Calculated properties

α-cristobalite SiO₂(101) with a single-silanol surface concentration of 4.9 × 10¹⁴ cm⁻², reaction Mg-O-H* + SiMe3(NMe2) → Mg-O-SiMe3* + HNMe2 (next cycle's ligand exchange; following O-H* + MgCp2 → O-Mg(C5H5)* + CpH and then O-Mg(C5H5)* + H2O → O-Mg(OH)* + CpH; the grafted Mg is bonded to two O and one OH of the surface), 1.63 nm² cell by r2SCAN+rVV10 (remark: the reference surface relaxed to a lower form; the starting fragment isn't quite the equation's) → ε_HOMO of the starting slab relative to the vacuum level -7.03 eV, lowest unoccupied eigenvalue of the slab prior to the step (E_vac = 0) -1.30 eV